First-principles data

formula  case  method  remark  E − E_V of amorphous ZrO2 for the vertical -1 → 0 transition [eV]  relaxation energy after the vertical transition from charge -1 to 0 [eV]  ΔQ between the relaxed geometries of charge states 0 and -1 [amu^½ Å]
extra H atom at an interstitial site near the amorphous ZrO2/amorphous Al2O3 interface  depth of 0.6 Å in amorphous Al2O3 from interface 1, 1 O neighbor(s) in charge state +1, 1 Al and 1 Zr neighbor(s) in charge state -1  HSE  one site in one model; a metastable level; the H stays a proton, with its electrons on the stack's own atoms; this method missed its lab check; includes rebonding  0.50  2.45  5.9